Calculated properties

Task: estimate the r2SCAN with half a core hole result for a random O atom in amorphous InGaZnO4 quenched at 270 K/ps (without defects) (remark: such values missed their lab check; a learned potential made the glass).
Answer: centre of gravity of the oxygen K-edge X-ray absorption from 528 to 548 eV, with 1 eV broadening and the energy scale set by the measured ZnO peak, largest of 32 site values 539.18 eV, 1σ(E_centroid) for O K-edge XAS over 32 sites 0.28 eV, centre of gravity of the oxygen K-edge absorption spectrum in the range 528–548 eV (broadened by 1 eV, calibrated to the experimental ZnO peak), mean for the 5 sites with 2 In and 1 Ga nearest neighbours 538.64 eV, centre of gravity of the oxygen K-edge absorption spectrum in the range 528–548 eV (broadened by 1 eV, calibrated to the experimental ZnO peak), mean for the 3 sites with 1 In and 2 Ga nearest neighbours 538.85 eV, center of gravity of the O K-edge absorption from 528 to 548 eV (mean of the 5 sites coordinated to 1 In, 1 Ga and 1 Zn, with 1 eV broadening, energy scale calibrated to the measured ZnO peak) 538.84 eV and center of gravity of the O K-edge absorption from 528 to 548 eV (mean of the 3 sites coordinated to 1 In, 1 Ga and 2 Zn, with 1 eV broadening, energy scale calibrated to the measured ZnO peak) 538.95 eV